We ran PBEsol on HSE06 geometries on the complex formed by calcium at the hafnium position and niobium at the hafnium position in monoclinic hafnium oxide in P21/c, monoclinic (charge -2, spin 1/2, about C1 symmetry, nucleus: O with 3 Hf at 2.08 to 2.28 Å and 1 Nb at 2.27 Å, 2.27 Å from the atom with the most spin) and found that its isotropic hyperfine parameter a for ¹⁷O is 0.36 MHz, its anisotropic part b of the ¹⁷O hyperfine interaction (A∥ = a_iso + 2b) is -3.32 MHz and its spin-up minus spin-down electron count in the atom's Voronoi cell is 0.034 electrons.
When Zn on Al's site next to a vacancy of O in α-Al2O3 in R-3c (charge 0, spin 1/2, about C1 symmetry, nucleus: O with 4 Al at 1.87 to 1.98 Å, 3.9 Å from the atom with the most spin) is calculated with DFT-HSE06, the isotropic hyperfine parameter a for ¹⁷O is -23.1 MHz, the anisotropic part b of the ¹⁷O hyperfine interaction (A∥ = a_iso + 2b) is -4.57 MHz, the ¹⁷O quadrupole coupling constant is 2.61 MHz, the asymmetry of the EFG tensor is 0.37, the spin-up minus spin-down electron count in the atom's Voronoi cell is 0.038 electrons and the N_s↑ − N_s↓ in the atom's PAW sphere is 0.003 electrons.
When the complex formed by indium at the gallium position and the oxygen vacancy in beta-gallium oxide (charge +1, spin 1/2, on the Ga site with 4 O at a mean 1.84 Å and the O site with 3 Ga at a mean 1.91 Å, about Cs symmetry, nucleus: O with 2 Ga at 1.82 to 1.92 Å and 1 In at 2.05 Å, 2.05 Å from the atom with the most spin, mean of 2 alike) is calculated with PBEsol on HSE06 geometries (remark: this charge is never the stable one), the isotropic hyperfine parameter a for ¹⁷O is -27.6 MHz, the anisotropic part b of the ¹⁷O hyperfine interaction (A∥ = a_iso + 2b) is -10.2 MHz, the ¹⁷O quadrupole coupling constant is 6.49 MHz and the spin-up minus spin-down electron count in the atom's Voronoi cell is 0.064 electrons.
When cadmium at the zirconium position in monoclinic zirconia (charge -1, spin 1/2, about C1 symmetry, nucleus: O with 2 Zr at 2.10 to 2.15 Å, 1 O at 2.39 Å and 1 Cd at 2.48 Å, with the most spin) is calculated with DD-PBE0 on HSE06 geometries (remark: this charge is never the stable one), the isotropic hyperfine parameter a for ¹⁷O is -38.8 MHz, the anisotropic part b of the ¹⁷O hyperfine interaction (A∥ = a_iso + 2b) is -108 MHz, the ¹⁷O quadrupole coupling constant is -12.7 MHz and the spin-up minus spin-down electron count in the atom's Voronoi cell is 0.700 electrons.
We ran PBEsol on HSE06 geometries on the complex formed by gallium at the hafnium position and yttrium at the zirconium position in ordered Hf0.5Zr0.5O2 in Pc, monoclinic (polar orthorhombic phase, Hf and Zr in alternate (001) planes, charge -1, spin 1/2, about C1 symmetry, nucleus: O with 1 Hf at 2.04 Å, 1 Ga at 2.06 Å and 1 Zr at 2.19 Å, 2.58 Å from the atom with the most spin) (remark: this charge is never the stable one) and found that its isotropic hyperfine parameter a for ¹⁷O is -11.1 MHz, its anisotropic part b of the ¹⁷O hyperfine interaction (A∥ = a_iso + 2b) is -20.3 MHz, its ¹⁷O quadrupole coupling constant is -1.89 MHz and its spin-up minus spin-down electron count in the atom's Voronoi cell is 0.130 electrons.
When the complex formed by gallium at the silicon position and the lithium interstitial in quartz (silica) in P3221, trigonal (charge +1, spin 1/2, about C1 symmetry, nucleus: O with 2 Si at 1.59 to 1.64 Å, 2.52 Å from the atom with the most spin) is calculated with PBEsol on HSE06 geometries (remark: HSE06, which gave the structure, may spread the hole too far), the isotropic hyperfine parameter a for ¹⁷O is -6.05 MHz, the anisotropic part b of the ¹⁷O hyperfine interaction (A∥ = a_iso + 2b) is -16.0 MHz, the ¹⁷O quadrupole coupling constant is -4.24 MHz and the spin-up minus spin-down electron count in the atom's Voronoi cell is 0.096 electrons.
When the complex formed by gallium at the magnesium position and gallium at the magnesium position in magnesium oxide (charge -1, spin 1/2, about C2h symmetry, nucleus: O with 4 Mg at 1.90 to 2.12 Å and 1 Ga at 2.13 Å, 2.13 Å from the atom with the most spin, mean of 2 alike) is calculated with r2SCAN on HSE06 geometries (remark: this charge is never the stable one; in a test radical the isotropic part was over 25% off the all-electron value), the isotropic hyperfine parameter a for ¹⁷O is 3.32 MHz and the anisotropic part b of the ¹⁷O hyperfine interaction (A∥ = a_iso + 2b) is -9.40 MHz.